formula  space group  case  functional  remark  EA [eV]
In3GaN2As2  Cm  (010) surface, 3.8 Å film  HSE06  -  3.37
TiVO4  P21/m  (001) surface, 17.9 Å film  r2SCAN  -  4.26
wolframite-type gallium orthotantalate  -  (001)-oriented surface, 7.4 Å film  r2SCAN  -  3.62
orthorhombic CsBr3 (caesium tribromide)  Pnma  (010)-oriented surface, 16.4 Å film  HISS+SOC  -  3.48
HfWS4  P21  (100) surface, 11.3 Å film  HSEsol  -  5.09
orthorhombic Li3ClI2  Imm2  (100)-oriented surface, 6.4 Å film  HSE12s  -  1.70
PdNiF2  R-3m  (11-20) surface, 8.6 Å film  HSE06  doubtful  4.53
In3Al2P5  Cm  (010) surface, 8.1 Å film  HSEsol  -  3.89
rhombohedral cesium actinium sulfide CsAcS2  R3m  (11-20)-oriented surface, 8.8 Å film  HISS+SOC  -  1.36
monoclinic KMnF3 (potassium trifluoromanganate)  P21/m  (001)-oriented surface, 8.8 Å film  LDA+U  not the ground state  2.42
mercury zinc sulfide HgZnS2  -  (110)-oriented slab, about 8 Å thick (on the ordered crystal's own axes), with Te for the outermost S  N12-SX  -  3.26
monoclinic Pt2S3Se  Cm  nanosheet, 2 layers  WC  doubtful  5.07
SrPb2F6  Immm  (100) surface, 8.3 Å film  r2SCAN  -  1.33
orthorhombic TiZr2GeO8  Cmmm  (100)-oriented surface, 9.9 Å film  TASK  -  5.65
orthorhombic intermetallic CaZnSn  Pnma  (001)-oriented surface, 4.0 Å film  r2SCAN  -  2.30
orthorhombic ZnMg2S2Se  Cmc21  (110)-oriented surface, 12.0 Å film  SCAN+rVV10  -  3.25